Computed values

| crystal | case | theory | remark | Zr 3d5/2 core-electron binding energy (CEBE) from the adsorbate-free substrate's vacuum level on a scale anchored to one measured line [eV] |
|---|---|---|---|---|
| OH-terminated m-ZrO2(-111) (4.5 bridging OH nm⁻²) | surface Zr atom (bonded to 6 O, and to O of the adsorbate; 1.6 Å below the adsorbate-free surface's top heavy atom) beside the adsorbed product of the step OH* + MeSO3H → O3SMe* + H2O, surface coverage 0.75 nm⁻² | HSE06 ΔSCF on r²SCAN+rVV10 geometries | its lab check passed, but had no case like this; its calibration, in a metal, may not carry over; the product may have lower forms; less sure for a transition metal in a compound | 185.85 |